Simulation summary

Mg2Sr3P4 (space group C2/m, monoclinic), biaxially strained by +2% in the (100) plane; vdW-DF2; E_strained − E_unstrained: 6.024 meV per atom; mean in-plane stress σ∥ (positive = tensile): 1.833 GPa